Relaxed structures from a DFT study of MoI4 adsorbed on Si-terminated hexagonal MoSi2(10-11)

They can include metastable forms and reference structures, such as a clean host or a free molecule. Learned potentials proposed many of the starting structures, and made any amorphous part.

A slab (I4Mo19Si42), relaxed in rev-vdW-DF2 with the first 27 atoms held:
65
Lattice="10.3614 0 0 -1.1248 10.3002 0 0 0 25" pbc="T T F"
Si 4.466 0.665 6
Si 9.451 2.389 6.018
Si 7.545 4.098 6
Si 2.169 5.822 6.018
Si 0.262 7.532 6
Si 5.248 9.255 6.018
Si 1.502 1.751 6.596
Si 4.58 5.184 6.596
Si 7.659 8.617 6.596
Si 7.383 1.099 7.139
Mo 5.476 2.832 7.148
Si 0.1 4.532 7.139
Mo 8.555 6.265 7.148
Si 3.179 7.965 7.139
Mo 1.273 9.699 7.148
Mo 9.818 0.487 7.717
Mo 2.536 3.92 7.717
Mo 5.614 7.354 7.717
Si 3.408 1.566 8.296
Mo 8.417 3.292 8.287
Si 6.487 4.999 8.296
Mo 1.134 6.726 8.287
Si -0.796 8.433 8.296
Mo 4.213 10.159 8.287
Si 0.491 2.657 8.839
Si 3.57 6.09 8.839
Si 6.649 9.524 8.839
Si 1.388 0.373 9.348
Si 6.346 2.107 9.421
Si 4.474 3.806 9.384
Si 9.443 5.54 9.418
Si 7.553 7.231 9.376
Si 2.178 8.975 9.411
Si 1.487 4.89 10.03
Si 8.741 1.467 10.056
Si 4.577 8.34 10.107
Mo 2.38 2.538 10.524
Mo 5.482 5.983 10.483
Mo 8.481 9.401 10.473
Si 4.273 0.83 10.636
Si 7.356 4.28 10.633
Si 0.074 7.689 10.553
Mo 9.795 3.608 11.108
Mo 2.51 7.033 11.135
Mo 6.699 0.178 11.287
Mo 8.429 6.492 11.625
Mo 0.99 9.903 11.567
Mo 5.296 3.081 11.657
Si 0.128 1.224 11.839
Si 3.268 4.668 11.817
Si 6.509 8.077 11.904
Si 7.74 2.435 12.224
Si 0.455 5.849 12.197
Si 3.292 9.247 12.292
Si 1.347 3.524 12.838
Si -0.923 8.625 12.8
Si 5.599 5.168 12.939
Si 2.411 1.478 13.034
Si 4.276 7.099 13.032
Si 7.653 10.232 12.975
Mo 5.327 9.396 13.649
I 4.617 2.038 14.308
I 7.701 5.706 14.352
I 3.663 8.051 15.572
I 7.845 0.411 15.707
